Calculated properties

Mn at the Mo/TaN coincidence phase boundary, (110) plane of Mo against the N-terminated (0001) plane of WC-type TaN, Γ = 1/1.05 atoms/nm², 15:14 interface supercell, twisted by 0.4°, TaN lattice strained 1.4% and -0.7%; DFT-r2SCAN (remark: not checked against measurements; an idealized interface, with no sites tried inside the TaN; the fracture surfaces are metastable); free-surface segregation energy from a substitutional site in bulk Mo (negative if bound) (solute on the Mo fracture surface): -0.99 eV
bcc Mo Σ5 (001) twist grain boundary containing Cr, 1 solute atom per 0.99 nm²; DFT-r2SCAN (remark: not checked against measurements); free-surface segregation energy from a substitutional site in bulk Mo (negative if bound) (solute at its most stable site on either fracture surface): -0.24 eV
Pt at the coincidence interface of Mo(110) with Ti-terminated TiN(111), one solute atom per 0.98 nm², matched at 14:13 surface cells, rotated by 0.8°, TiN strained by 0.2% and -2.7%; DFT-r2SCAN (remark: not checked against measurements; an idealized interface, with no sites tried inside the TiN); free-surface segregation energy from a substitutional site in bulk Mo (negative if bound) (solute on the TiN fracture surface): -1.45 eV
W at the coincidence interface of Mo(110) with β-Si3N4(0001), one solute atom per 1.05 nm², matched at 15:2 surface cells, rotated by 19.5°, Si3N4 strained by 3.6% and 1.5%; DFT-r2SCAN (remark: not checked against measurements; an idealized interface, with no sites tried inside the Si3N4; the fracture surfaces are metastable; the parted face has a broken bond, near which the guest sits; includes a transfer of charge that parted faces wouldn't have); free-surface segregation energy from a substitutional site in bulk Mo (negative if bound) (solute on the Si3N4 fracture surface): 0.27 eV
interfacial Mg at coincident Mo(110)/w-AlN(000-1) (N-terminated), Γ = 1/0.84 atoms/nm², 6:5 interface supercell, twisted by 19.5°, AlN lattice strained 1.4% and -0.6%; DFT-r2SCAN (remark: not checked against measurements; an idealized interface, with no sites tried inside the AlN); free-surface segregation energy from a substitutional site in bulk Mo (negative if bound) (solute on the Mo fracture surface): -1.28 eV